Calculated properties

crystal & space group & method & remark & result \\
\hline
Ca2InOsO6 & P21/c & DFT-HSE06 & without scattering by spins & lattice thermal conductivity κa at 300 K (Boltzmann transport, HSE06 hybrid functional) 5.36 W m⁻¹ K⁻¹; κL along b at 300 K (BTE, HSE06) 5.24 W m⁻¹ K⁻¹; κL,c (300 K, BTE, HSE06) 5.34 W m⁻¹ K⁻¹; average lattice thermal conductivity without isotope scattering at 300 K from the Boltzmann transport equation using HSE06 5.48 W m⁻¹ K⁻¹; κL along the highest-κL direction (BTE, HSE06, 300 K) 5.98 W m⁻¹ K⁻¹ \\
MgSc₂Te₄ (magnesium scandium telluride) & Fd-3m, #227 & DFT-HSE06 & - & lattice thermal conductivity κa at 300 K (Boltzmann transport, HSE06 hybrid functional) 4.07 W m⁻¹ K⁻¹; κL along b at 300 K (BTE, HSE06) 4.07 W m⁻¹ K⁻¹; κL,c (300 K, BTE, HSE06) 4.07 W m⁻¹ K⁻¹; thermal-conductivity-weighted median phonon mean free path at 300 K from HSE06 BTE calculations 84.7 nm; average lattice thermal conductivity without isotope scattering at 300 K from the Boltzmann transport equation using HSE06 4.13 W m⁻¹ K⁻¹; proportion of heat-carrying phonon scattering due to 4-phonon interactions at 300 K (Peierls-Boltzmann equation, HSE06 hybrid functional) 11.6 % \\